Calculated properties

CsSb4O6I [P6/mmm]; HSE06+D3; computed Eg (direct): 3.51 eV; D_calc: 5.15 g/cc